| Formula | Space group | Method | Result |
|---|---|---|---|
| Cu4Au11Zn9 | Cmmm | r²SCAN | ρλ along the worst axis 13.1 ×10⁻¹⁶ Ω m² |
| BaCo2Ga3Al6 | P6/mmm | r²SCAN | ρλ along the worst axis 43.5 ×10⁻¹⁶ Ω m² |
| Bi2CuSnS5 | Cmc21 | r²SCAN | ρλ along the worst axis 56.8 ×10⁻¹⁶ Ω m² |
| Sr2AgBi2 | No. 12 | r²SCAN+rVV10 | ρλ along the worst axis 245 ×10⁻¹⁶ Ω m² |
| Sc2Ta4In3C3 | No. 15 | r²SCAN | ρλ along the worst axis 47.0 ×10⁻¹⁶ Ω m² |
| Ti3AuAl2 | No. 123 | r²SCAN | ρλ along the worst axis 31.2 ×10⁻¹⁶ Ω m² |
| Cs8Au5At | No. 82 | r²SCAN | ρλ along the worst axis 88.5 ×10⁻¹⁶ Ω m² |
| Mg6In5Ga | No. 65 | r²SCAN | ρλ along the worst axis 9.71 ×10⁻¹⁶ Ω m² |
| La3Ga2Ge3 | I4cm | r²SCAN | ρλ along the worst axis 42.0 ×10⁻¹⁶ Ω m² |
| Ba2Pd3PtSn4 | P-4m2 | r²SCAN | ρλ along the worst axis 45.1 ×10⁻¹⁶ Ω m² |
| EuCo2Ga3 | No. 63 | r²SCAN | ρλ along the worst axis 34.8 ×10⁻¹⁶ Ω m² |
| ScPd6Ga | No. 65 | r²SCAN | ρλ along the worst axis 23.5 ×10⁻¹⁶ Ω m² |
| Ti3SbN | No. 12 | r²SCAN | ρλ along the worst axis 25.2 ×10⁻¹⁶ Ω m² |
| Y6ZnBi2 | No. 189 | r²SCAN+rVV10 | ρλ along the worst axis 108 ×10⁻¹⁶ Ω m²; spin polarization of the current 77 % |
| AcScPd2Ga2 | P-3m1 | r²SCAN | ρλ along the worst axis 17.1 ×10⁻¹⁶ Ω m² |
| Ta2RhAl3 | P63/mmc | r²SCAN | ρλ along the worst axis 20.4 ×10⁻¹⁶ Ω m² |
| Pd5BiSe | No. 123 | r²SCAN | ρλ along the worst axis 16.0 ×10⁻¹⁶ Ω m² |
| ZrCoGe | Pnma | r²SCAN | ρλ along the worst axis 26.3 ×10⁻¹⁶ Ω m² |
| Sr3NiSn3 | C2/m | r²SCAN | ρλ along the worst axis 64.4 ×10⁻¹⁶ Ω m² |
| Hf8NiIr3 | C222 | r²SCAN | ρλ along the worst axis 21.5 ×10⁻¹⁶ Ω m² |
| Ti2IrIn | No. 123 | r²SCAN | ρλ along the worst axis 31.4 ×10⁻¹⁶ Ω m² |
| Zr2GaSb | No. 11 | r²SCAN | ρλ along the worst axis 31.5 ×10⁻¹⁶ Ω m² |
| Y5W2C7 | No. 65 | r²SCAN | ρλ along the worst axis 98.0 ×10⁻¹⁶ Ω m² |
| GdNiGa4 | No. 63 | r²SCAN | ρλ along the worst axis 33.5 ×10⁻¹⁶ Ω m² |
| Cu4Zn | No. 87 | r²SCAN | ρλ along the worst axis 6.82 ×10⁻¹⁶ Ω m² |
| La4AuTe2Se | P2/m | r²SCAN+rVV10 | ρλ along the worst axis 42.9 ×10⁻¹⁶ Ω m² |
| Ba2MnIr3O12 | No. 166 | r²SCAN | ρλ along the worst axis 103 ×10⁻¹⁶ Ω m²; spin polarization of the current -69 % |
| Ca2Ag3Zn2 | No. 12 | r²SCAN | ρλ along the worst axis 21.4 ×10⁻¹⁶ Ω m² |
| ZrTi3Ru2 | No. 123 | r²SCAN | ρλ along the worst axis 20.3 ×10⁻¹⁶ Ω m² |
| TaV4Ru5 | No. 123 | r²SCAN | ρλ along the worst axis 25.5 ×10⁻¹⁶ Ω m²; spin polarization of the current 8 % |
| Ta3Rh2Ir | No. 123 | r²SCAN | ρλ along the worst axis 7.44 ×10⁻¹⁶ Ω m² |
| GdAu2Si2 | No. 139 | r²SCAN | ρλ along the worst axis 20.6 ×10⁻¹⁶ Ω m² |